Within transition-state theory with Eckart tunneling on PBE0-D3(BJ)//ωB97X-D3(BJ), GeH3I + HI → GeH2I2 + H2 (gas-phase protonolysis) (remark: the same calculation in ωB97M-V missed its lab check on rates) is found to have a log10 k_HPL at 100 °C (k in cm³/molecule/s) of -31.1, a log10 k_HPL at 200 °C (k in cm³/molecule/s) of -27.2, a log10 k_HPL at 300 °C (k in cm³/molecule/s) of -24.6 and a log10 k_HPL at 400 °C (k in cm³/molecule/s) of -22.8. A surface Al atom (bonded to 6 Al, and to Cl and Ta of the adsorbate; 0.3 Å above the adsorbate-free surface's top heavy atom) beside the adsorbed product of the step TaCl5 → TaCl4* + Cl* on pristine Al(111) (coverage 0.91 per nm²) was studied in r2SCAN ΔSCF on r2SCAN+rVV10 geometries (remark: its lab check passed, but had no case like this; the product may have lower forms), where its Al 2p3/2 binding energy (referenced to the Fermi level, calibrated to one measured line) equals 73.19 eV, its Al 2p3/2 binding energy shift relative to the substrate peak equals 0.54 eV, its initial-state term of ΔEB(Al 2p3/2) relative to the substrate line equals 0.51 eV and its Al 2p3/2 final-state shift vs. the substrate line equals 0.03 eV.